Computed values

α-Al<sub>2</sub>O<sub>3</sub>, silicon–magnesium defect pair (Si<sub>Al</sub>–Mg<sub>Al</sub>), charge +1, spin 1/2, about C1 symmetry, nucleus: O with 4 Al at 1.88 to 2.04 Å, 2.47 Å from the atom with the most spin by DFT-HSE06 -> principal ¹⁷O hyperfine value (smallest in size) 7.80 MHz, principal ¹⁷O hyperfine value (middle in size) 7.90 MHz, principal ¹⁷O hyperfine value (largest in size) -79.8 MHz, core-polarization part of the isotropic ¹⁷O hyperfine coupling 24.4 MHz
bond-breaking step Ir(CH<sub>2</sub>CHCH<sub>2</sub>)(CO)<sub>3</sub>* → Ir(CH<sub>2</sub>CCH<sub>2</sub>)(CO)<sub>3</sub>* + hydrogen adatom on iridium (211) with a preadsorbed CH<sub>2</sub>CHCH<sub>2</sub> density of 2.2 nm⁻², supercell area of 1.82 nm² by harmonic transition-state theory on RPBE//rev-vdW-DF2 (remark: may be too fast, as any rise to the separated fragments isn't counted) -> log10 of the reaction probability per collision from the gas (300 °C, if the layer doesn't block it) -8.0